Formula; Case; Method; Remark; Result
α-cristobalite SiO2(101) with 4.9 Q3 silanols (single Si-OH) per nm²; "reaction O-Hf(NEtMe)2(OH)* + H2O → O-Hf(NEtMe)(OH)2* + HNEtMe (co-reactant's ligand exchange; following O-H* + Hf(NEtMe)4 → O-Hf(NEtMe)3* + HNEtMe and then O-Hf(NEtMe)3* + H2O → O-Hf(NEtMe)2(OH)* + HNEtMe; the grafted Hf is bonded to one O and one OH of the surface), surface cell area 1.63 nm²"; rev-vdW-DF2//r2SCAN+rVV10; "r2SCAN+rVV10 missed its lab check on barriers; a lower path may exist"; "activation energy from the adsorbed state 0.55 eV; ΔETS with reactants at infinite separation as reference -0.25 eV; reverse reaction barrier relative to the adsorbed product state 0.74 eV; overall energy barrier including desorption (largest rise from any state to a later one) 0.66 eV"
(111) face of germanium capped with hydrogen atoms; "reaction SiCl4(g) + H* → SiCl3* + HCl(g) (exchange with a surface group; the two bonds swap partners) at a surface Ge atom, surface cell area 1.25 nm²"; rev-vdW-DF2//r2SCAN+rVV10; not checked against measurements; "activation energy from the adsorbed state 2.02 eV; ΔETS with reactants at infinite separation as reference 1.78 eV; reverse reaction barrier relative to the adsorbed product state 1.70 eV; overall energy barrier including desorption (largest rise from any state to a later one) 2.02 eV"
Si(110), with one H on each top Si atom; "etch step (*Si)(*SiH)SiF2 + HF(g) + H2O(g) → (*SiH)SiF3 + *SiH + H2O(g) (HF breaking the Si-Si back bond, with H2O as the proton's relay; once the site has reacted with 1 HF), 1.25 nm² cell"; rev-vdW-DF2//r2SCAN+rVV10; r2SCAN+rVV10 missed its lab check on barriers; "activation energy from the adsorbed state 0.78 eV; saddle-point energy relative to the separated-reactant asymptote -0.05 eV; activation energy of the reverse reaction starting from the adsorbed products 1.77 eV; overall energy barrier (largest increase from any state to a subsequent one, including desorption) 0.78 eV"
amorphous HfO2 with 6.7 OH/nm²; reaction O-H* + Ru(C6H6)(chd) → O-Ru(C6H6)(chd·H)* (Ru(C6H6)(chd) = (benzene)(1,3-cyclohexadiene)ruthenium), 1.19 nm² surface unit cell; optB88-vdW//r2SCAN+rVV10; "r2SCAN+rVV10 missed its lab check on barriers; a lower path may exist; one patch of a glass that a learned potential made"; "activation barrier from the adsorbed state 1.14 eV; ΔE‡ relative to the separated reactants -0.20 eV"
bilayer-stepped 4H-SiC(000-1), otherwise H-saturated; "reaction SiHCl3(g) → SiHCl2* + Cl* (dissociative adsorption; SiHCl2 goes to the C atom and Cl to the Si atom) at an atom of a step's edge and a top atom bonded to it (bare Si and bare C), surface cell area 2.62 nm²"; ωB97M-V//r2SCAN+rVV10; r2SCAN+rVV10 missed its lab check on barriers; "activation energy from the adsorbed state 0.00 eV; ΔETS with reactants at infinite separation as reference -0.60 eV; Ea,rev 3.01 eV; max(Ej − Ei) over all states i and later states j of the reaction path 0.00 eV"
amorphous Si3N4 bearing 4.3 fluorine atoms and 4.3 NH groups per square nanometer; "reaction SiMe3(NMe2) → SiMe3* + NMe2* (opening one of the surface's Si-N bonds; SiMe3(NMe2) = (dimethylamino)trimethylsilane), 1.16 nm² surface unit cell"; rev-vdW-DF2//r2SCAN+rVV10; "r2SCAN+rVV10 missed its lab check on barriers; its edge-sharing tetrahedra may be unusually reactive; one patch of a glass that a learned potential made; the saddle covers only part of the step; the slab has a lower form"; "activation barrier from the adsorbed state 0.97 eV; ΔE‡ relative to the separated reactants 0.27 eV"
Si0.5Ge0.5(100)-(2×1):F (one F per dimer atom); etch step (*Ge)2(*GeF)SiF + HF(g) → (*Ge)(*GeF)SiF2 + *GeH (HF breaking the Si-Ge back bond), central Si with r(Si–F) = 1.59 Å and r(Si–Ge) = 2.38, 2.38, 2.46 Å before reaction, scissile bond 2.38 Å, A_cell = 1.22 nm²; RPBE//r2SCAN+rVV10; "r2SCAN+rVV10 missed its lab check on barriers; one random arrangement of the alloy"; "activation energy from the adsorbed state 1.51 eV; saddle-point energy relative to the separated-reactant asymptote 1.39 eV; Ea,rev 1.68 eV"
fluorinated α-Al2O3(0001), with 5.1 terminal F and 5.1 bridging F per nm²; etch step *AlF2 + HF(g) → *AlF2-F + H (on 1 O) (HF splitting its H-F bond), 1.37 nm² supercell; rev-vdW-DF2//r2SCAN+rVV10; "not checked against measurements; a higher saddle may lie on the way"; "activation energy from the adsorbed state 0.65 eV; saddle-point energy relative to the separated-reactant asymptote -0.10 eV"
clean (110) surface of tungsten; "reaction [C2H5O]* + HfCp(NMe2)3 → NMe2* + [C2H5O]Hf(C5H5)(NMe2)2 (HfCp(NMe2)3 = (cyclopentadienyl)tris(dimethylamido)hafnium) at a full inhibitor layer of ethanol (bound by EtOH → C2H5O* + ½ H2; 6.7 per nm²), less one molecule per cell,, 1.48 nm² surface unit cell"; rev-vdW-DF2//r2SCAN+rVV10; "not checked against measurements; a structure isn't fully relaxed; from a constrained structure, not a true saddle; its electronic state is in doubt; the reference layer relaxed to a lower form"; activation barrier from the adsorbed state 4.28 eV
bare (100) face of TiN; reaction MoCl5 → MoCl4* + Cl*, 1.16 nm² surface unit cell; RPBE//r2SCAN+rVV10; r2SCAN+rVV10 missed its lab check on barriers; "activation barrier from the adsorbed state 0.88 eV; ΔE‡ relative to the separated reactants -2.97 eV"
AlN(10-10) passivated with NH2 on Al and H on N, one on each top-layer atom; "reaction N-H* + N-AlMe2* → (N)2AlMe* + CH4 (later ligand exchange; following N-H* + AlMe3 → N-AlMe2* + CH4; the grafted Al is bonded to one N and one NH2 of the surface), surface cell area 0.93 nm²"; r2SCAN+rVV10; "this method missed its lab check on barriers; a higher saddle may lie on the way; a lower path may exist"; "Ea 1.55 eV; reverse reaction barrier relative to the adsorbed product state 0.97 eV"
clean, fully strained Si0.75Ge0.25(001)-2×1, lattice-matched in plane to Si (strain −1.0%); reaction B (adatom) + Si (top layer) → B (top layer) + Si (adatom) (an adatom's exchange into the top layer), surface cell area 2.36 nm²; RPBE//r2SCAN+rVV10; "not checked against measurements; one random arrangement of the alloy"; "Ea 0.87 eV; Ea,rev 1.34 eV"
clean (111) surface of copper; reaction HfCp2Me2 → Hf(C5H5)2Me* + Me* (HfCp2Me2 = bis(cyclopentadienyl)dimethylhafnium), 0.88 nm² surface unit cell; rev-vdW-DF2//r2SCAN+rVV10; "r2SCAN+rVV10 missed its lab check on barriers; a lower path may exist"; "activation barrier from the adsorbed state 0.87 eV; ΔE‡ relative to the separated reactants 0.18 eV"